| Crystal | Space group | System | Theory | Remark | Photon energy at which the absorption coefficient reaches 1 μm⁻¹ [eV] |
|---|---|---|---|---|---|
| Ti2HgSrO6 | R3 | - | r2SCAN with independent particles and HSE06's gap, where absorption reaches 1 per μm | 0.47 eV above the gap | 3.50 |
| Sn4O(PO4)2 | I-4 | - | r2SCAN with independent particles and HSE06's gap, where absorption reaches 1 per μm | by direct transitions alone, 0.18 eV above the indirect gap | 3.58 |
| CuBa2NaO4 | I4/mmm | - | r2SCAN+rVV10 with independent particles and HSE06's gap, where absorption reaches 1 per μm | by direct transitions alone, 0.54 eV above the indirect gap | 2.83 |
| rhombohedral TiCdO3 | - | - | r2SCAN with independent particles and HSE06's gap, where absorption reaches 1 per μm | by direct transitions alone, 0.10 eV above the indirect gap | 4.76 |
| LiNa2As | P6_3/mmc | - | r2SCAN with independent particles and r2SCAN's gap, where absorption reaches 1 per μm | - | 1.13 |
| NaB5C | Pnma | - | r2SCAN+rVV10 with independent particles and HSE06's gap, where absorption reaches 1 per μm | 1.12 eV above the gap | 3.43 |
| PbSnO4H4 | C2 | gap: HSE06, wavelength: 589, thickness: 500 | r2SCAN+rVV10 with independent particles and HSE06's gap, where absorption reaches 1 per μm | - | 3.96 |
| CsBr2Cl | R3m | - | r2SCAN+rVV10 with independent particles and HSE06's gap, where absorption reaches 1 per μm | by direct transitions alone, 0.27 eV above the indirect gap | 3.56 |
| As8O11 | P1 | - | r2SCAN with independent particles and G0W0's gap, where absorption reaches 1 per μm | by direct transitions alone, 0.20 eV above the indirect gap | 4.72 |
| Li2Ba3CuAs3 | P-6m2 | gap: HSE06, wavelength: 589, thickness: 500 | PBE with independent particles and HSE06's gap, where absorption reaches 1 per μm | by direct transitions alone, 0.09 eV above the indirect gap | 1.19 |
| α-SnS | Pnma | - | r2SCAN with independent particles and optB86b-vdW's gap, where absorption reaches 1 per μm | by direct transitions alone, 0.29 eV above the indirect gap | 1.08 |
| NaCaBiSe3 | Cm | gap: HSE06, wavelength: 1550, thickness: 500 | r2SCAN+rVV10 with independent particles and HSE06's gap, where absorption reaches 1 per μm | by direct transitions alone, 0.21 eV above the indirect gap | 2.00 |